Computed values

1. Mn1 Nb2 Ta2 (Fmmm, No. 69): HSE06 calculated band gap 0.00 eV
2. Pt1 Ru3 (Pm-3m, No. 221), constrained to the Fe3Pt lattice: HSEsol calculated band gap 0.00 eV
3. Al3 Co1 Ir2 Ti3 (P-62m, No. 189): HISS calculated band gap 0.00 eV
4. LaAuAs (I41md): HISS calculated band gap 0.00 eV
5. Rb3NbSe4 (I-43m): TPSSh calculated band gap 2.56 eV
6. rock-salt RbI (Fm-3m): B3PW91 calculated band gap 5.26 eV [experiment: band gap 6.24 eV (from Wannier series limit, n=1 and 2 lines, optical exciton series)]
7. MgZnO2 (I41/amd), -1.5% biaxial strain in the (001) plane: DSH calculated band gap 4.86 eV [experiment: Mg0.5Zn0.5O (alloy): band gap 4.5 eV (film)]
8. La1 N1 Ni2 P1 (Cmcm, No. 63): HISS+SOC calculated band gap 0.00 eV
9. Al4 As2 P1 Sb1 (I-42m, No. 121): HSE06 calculated band gap 1.83 eV
10. Bi1 I3 Zn3 (Pm, No. 6): HSE12s calculated band gap 1.05 eV
11. Mg2Zn2SSe3 (R3m), on the lattice of Cd2Zn2SSe3: GW (G₀W₀@HSE06) calculated band gap 3.18 eV
12. Pd2 Si3 (P6_3/mmc, No. 194): r2SCAN+rVV10 calculated band gap 0.00 eV
13. Cd2Ag3 (Immm): r2SCAN+D3(BJ) calculated band gap 0.00 eV
14. As1 Ba1 (P-62m, No. 189): M05-2X calculated band gap 2.96 eV
15. CsCdGaCl6 (P312): r2SCAN calculated band gap 4.21 eV
16. Cu1 In1 Pt1 Sc1 (F-43m, No. 216), constrained to the ScPtPdIn lattice: HSE06 calculated band gap 0.00 eV